An atomically thin sheet of monoclinic SnGeSSe in #11 (1 monolayer) was studied in PET-OMat-S (machine-learned potential) (remark: doubtful: it includes the strain energy of another functional's geometry), where its ΔHf equals -0.33 eV/atom.
trigonal HfSSe in #156 was studied in PBE+D3(BJ), where its unit-cell parameter a equals 3.664 angstrom and its c equals 23.66 angstrom.
The neutral point defect Va_Hf in trigonal hafnium niobium nitride HfNbN2 in #164 (supercell size: 32 atoms) was studied in DFT (LDA), where its mean outward relaxation of the nearest neighbours around the defect equals 0.065 angstrom and its max. displacement of host atoms equals 0.069 angstrom.
trigonal magnesium zinc oxide Mg2ZnO3 in #164 was studied in DFT-PBEsol, where its unit-cell parameter a equals 2.996 angstrom and its c equals 7.307 angstrom.
the rutile VO2(001) surface (slab thickness = 7.1 Å) was studied in DFT-PBE, where its density of states within about 0.2 eV of the Fermi energy equals 0.452 states/eV per atom, its spin polarization near EF equals 95.28 % and its maximum local spin moment equals 0.990 μ_B.
A neutral Te-on-Zn antisite in ZnTe in I-4m2 (under -1.2% of biaxial strain in the (001) plane, 32-atom cell) was studied in DFT-PBE, where its mean outward relaxation of the nearest neighbours around the defect equals 0.301 angstrom and its max. displacement of host atoms equals 0.433 angstrom.
MoWS4 in C2/m was studied in PBE+D3(BJ), where its ΔHf equals -0.99 eV/atom.
cubic TiZn4SiO8 in #216 was studied in rigid-ion Morse (force field), where its bulk elastic modulus equals 175 GPa.
hexagonal ZrSiC2 in #186 was studied in DFT-PBEsol, where its mean atomic volume equals 13.1 Å^3/atom.
The neutral point defect Va_In in rhombohedral indium gallium oxide InGaO3 in #155 (supercell size: 40 atoms) was studied in DFT-PBE, where its mean outward relaxation of the nearest neighbours around the defect equals 0.164 angstrom and its max. displacement of host atoms equals 0.415 angstrom.
Within DFT-PBE, the orthorhombic ordered Ta0.5Nb0.5(010) surface in #67 (slab thickness = 7.0 Å) is found to have a surface energy σ of 2.25 J m-2.
Ta5WNb2C6 in Pm was studied in DFT-PBEsol, where its ΔHf equals -0.52 eV/atom.
Within PBE+D3(BJ), the CuPt-ordered In0.5Ga0.5P(11-20) surface (slab thickness = 4.0 Å) is found to have a CBM depth below vacuum of 3.51 eV.
Within PET-OMat-S (machine-learned potential), SnPbGeSi3N8 in Pm is found to have a ΔHf of -0.25 eV/atom.
the rhombohedral lanthanum nickel silicide LaNi2Si(11-20) surface in #166 (slab thickness = 4.0 Å) was studied in SevenNet-0 (machine-learned potential), where its surface energy σ equals 1.07 J m-2.
Within DFT-HSE06, the monoclinic chromium fluoride CrF2(001) surface in #14 (slab thickness = 11.8 Å) is found to have a calculated energy band gap of 1.38 eV.
The (100) surface of HfO2 in P42/nmc (7.1 Å film) was studied in DFT-PBE (remark: doubtful: it includes the strain energy of another functional's geometry), where its surface energy σ equals 0.99 J m-2.
Within DFT-PBEsol, the cubic Au-Li-Ga compound AuLiGa(110) surface in #216 (slab thickness = 19.1 Å) is found to have a work function of 3.47 eV.
the tetragonal Bi2O2Se(101) surface in #139 (slab thickness = 11.1 Å) was studied in PBE0@PBE, where its CBM depth below vacuum equals 2.73 eV.
Within DFT-PBE, an atomically thin sheet of TaHfS2TeSe is found to have a mixing enthalpy ΔH_mix with respect to HfTaS2Se2 and HfTaS2Te2 in the same 2D structure of 1.893 meV/atom.
hexagonal tantalum nitride TaN in #187 (with -2.4% equibiaxial strain applied parallel to (0001)) was studied in DFT-PBEsol, where its density of states within about 0.4 eV of the Fermi energy equals 0.049 states/eV per atom.
The point defect N_C (site 3 of 3) in trigonal NbSi5C3Ge3 in #156 (8.33% N doping) was studied in GFN1-xTB (tight binding), where its density of states within about 0.4 eV of the Fermi energy equals 0.556 states/eV per atom.
the trigonal indium gallium antimonide In2GaSb3(11-20) surface in #156 (slab thickness = 4.5 Å) was studied in DFT-PBEsol, where its mean nearest-neighbour distance equals 2.696 angstrom, its geometric slab thickness excluding atomic radii equals 3.031 angstrom and its closest atom–atom distance equals 2.607 angstrom.
Y substituting for Sr in cubic SrTiO3 in Pm-3m (1 in 8) was studied in DFT-PBEsol (remark: doubtful), where its substitution energy equals -0.20 eV.
the monoclinic iron nickel boride FeNiB2(010) surface in #11 (slab thickness = 4.5 Å) was studied in PET-OMat-S (machine-learned potential), where its surface energy σ equals 2.81 J m-2.
Within rVV10, triclinic Al2B12CN13 in #1 (two solute atoms far from each other) is found to have a net spin magnetisation per cell of 2 μ_B and a maximum local spin moment of 0.245 μ_B.
Within PW91, the monoclinic ordered Al0.5Ga0.5As(010) surface in #8 (slab thickness = 9.9 Å) is found to have a CBM depth below vacuum of 3.93 eV.
HfMoSi in Pnma was studied in PET-OMAD-S (machine-learned potential), where its mean atomic volume equals 16.2 Å^3/atom.
trigonal indium yttrium aluminum nitride InY2AlN4 in #156 was studied in PET-OMat-S (machine-learned potential), where its ΔHf equals -1.00 eV/atom.
An atomically thin sheet of ordered AlTe0.5S0.5 was studied in DFT-r2SCAN, where its average in-plane Young's modulus Y2D equals 72.56 N/m.
Within DFT-PBEsol, the rhombohedral ordered Ba0.5Ca0.5F2(11-20) surface in #166 (slab thickness = 6.2 Å) is found to have a surface energy σ of 0.43 J m-2.
Within DFT (LDA), the orthorhombic ordered Hf0.75Zr0.25N(100) surface in #44 (slab thickness = 4.7 Å) is found to have a work function of 4.00 eV.